NbPtSi (Pnma), (110) surface, 8.2 Å film by HSE06 hybrid DFT (remark: doubtful: it includes the strain energy of another functional's geometry) => surface energy γ 2.45 J/m2
YPt3As (I4mm), Pt-site Ni (Ni_Pt) (8-fold site), on 1 of 15 sublattice sites by DFT (PBEsol) => density of states within about 0.4 eV of the Fermi energy 0.454 states/eV per atom
La8RuIrPt2 (P2/m), Pt-site Ga (Ga_Pt), on 1 of 8 sublattice sites by DFT (PBEsol) => a 6.627 angstrom, b-axis length 8.514 angstrom, cell length c 6.846 angstrom, mean dopant-site bond length (CN = 6) 3.040 angstrom, volume change per atom -0.262 %
MgScGa (P-62m), (10-10) surface plane, 6.0 Å slab by DFT (PBEsol) => surface energy γ 1.48 J/m2
A15 Cr3Ir, Ir-site Pb (Pb_Ir), on 1 of 8 sublattice sites by DFT (PBEsol) => density of states within about 0.4 eV of the Fermi energy 1.281 states/eV per atom
Ti6Ir7Al16 (Fm-3m) by SOGGA => E_form -0.73 eV atom⁻¹
La6Al7 (R-3m), (10-11) surface plane, 14.9 Å slab by r2SCAN+rVV10 => surface energy γ 1.19 J/m2
Au6InSn3 (Cmc21) by DFT (PBEsol) => a 9.584 angstrom, b-axis length 10.13 angstrom, cell length c 8.486 angstrom